Simulation summary

When gaseous CH3CH2CHC(O)OH is calculated with ωB97M-V//ωB97X-D3(BJ) (remark: not checked against measurements), the ionization energy (adiabatic, cation rearranged) is 6.62 eV. We ran PBE0-D3(BJ)//ωB97X-D3(BJ) on gaseous ZnEt(tBu) (name: (tert-butyl)(ethyl)zinc) (remark: not checked against measurements) and found that its adiabatic ionization energy is 7.37 eV. We ran B2GP-PLYP-D3(BJ)//ωB97X-D3(BJ) on gaseous TiCl3(NEt2) (name: trichloro(diethylamido)titanium) (remark: not checked against measurements; the ion is at best metastable) and found that its adiabatic ionization energy is 8.60 eV. We ran B2GP-PLYP-D3(BJ)//ωB97X-D3(BJ) on gaseous Co(OMe) (name: methoxocobalt) (remark: not checked against measurements; a ground state's spin is unsure) and found that its adiabatic ionization energy is 7.49 eV, its EA (vertical) is 1.18 eV and its EA_adiab is 1.29 eV. When gaseous CrOBr3 (name: tribromooxochromium) is calculated with PBE0-D3(BJ)//ωB97X-D3(BJ) (remark: not checked against measurements; the double hybrid and the other functionals disagree; a ground state's spin is unsure), the adiabatic ionization energy is 9.60 eV. When gaseous Zn(iPr-amd) (name: (N,N'-diisopropylacetamidinato)zinc) is calculated with ωB97M-V//ωB97X-D3(BJ) (remark: not checked against measurements), the adiabatic ionization energy is 6.36 eV. When gaseous CrO2Br (name: bromodioxochromium) is calculated with PBE0-D3(BJ)//ωB97X-D3(BJ) (remark: not checked against measurements; the double hybrid and the other functionals disagree; a ground state's spin is unsure), the adiabatic ionization energy is 10.49 eV. When gaseous pyrimidine is calculated with PBE0-D3(BJ)//ωB97X-D3(BJ) (remark: not checked against measurements), the ionization energy (adiabatic, cation rearranged) is 9.17 eV. We ran r2SCAN-D4//ωB97X-D3(BJ) on gaseous TiF2Cl (name: chlorodifluorotitanium) (remark: not checked against measurements) and found that its adiabatic ionization energy is 8.92 eV and its EA (vertical) is 1.00 eV. When gaseous SiCl(NEt2) (name: chloro(diethylamido)silicon) is calculated with ωB97M-V//ωB97X-D3(BJ) (remark: not checked against measurements), the adiabatic ionization energy is 8.40 eV. We ran CCSD(T)//ωB97X-D3(BJ) on gaseous CCl2BrI (name: bromodichloroiodomethane) (remark: the ion is at best metastable) and found that its adiabatic ionization energy is 9.64 eV. We ran B2GP-PLYP-D3(BJ)//ωB97X-D3(BJ) on gaseous ReH3 (name: rhenium trihydride) (remark: not checked against measurements; a ground state's spin is unsure) and found that its adiabatic ionization energy is 7.64 eV and its EA (vertical) is 1.43 eV. We ran B2GP-PLYP-D3(BJ)//ωB97X-D3(BJ) on gaseous ZrOBr2 (name: dibromooxozirconium) (remark: not checked against measurements) and found that its adiabatic ionization energy is 10.03 eV, its EA (vertical) is 1.92 eV, its EA_adiab is 2.11 eV and its negative-ion vertical detachment energy is 2.17 eV. When gaseous PtF (name: platinum monofluoride) is calculated with r2SCAN-D4//ωB97X-D3(BJ) (remark: not checked against measurements; includes a large, rough spin-orbit shift; a ground state's spin is unsure), the adiabatic ionization energy is 9.79 eV. We ran CCSD(T)//ωB97X-D3(BJ) on gaseous TiBr2 (name: titanium dibromide) (remark: not checked against measurements) and found that its adiabatic ionization energy is 8.00 eV and its EA (vertical) is 1.39 eV. When gaseous ReMe4 (name: tetramethylrhenium) is calculated with r2SCAN-D4//ωB97X-D3(BJ) (remark: not checked against measurements), the adiabatic ionization energy is 5.87 eV, the EA (vertical) is 0.33 eV, the EA_adiab is 0.58 eV and the negative-ion vertical detachment energy is 0.73 eV.